Compound & Symmetry & System & Method & Remark & log10 of the vacancy concentration per host atom required to trap 50% of the I at 100 °C & log10 of the vacancy concentration per host atom required to trap 50% of the I at 400 °C & log10 of the vacancy concentration per host atom required to trap 50% of the I at 800 °C \\
\hline
HfN & Fm-3m, cubic & V_Hf–I complex & RPBE on rescaled r2SCAN geometries & not checked against measurements; the lowest interstitial has a host atom off its site, which may take a high barrier to reach; the small cell strains the interstitial, raising its energy & -84.8 & -46.8 & -29.2 \\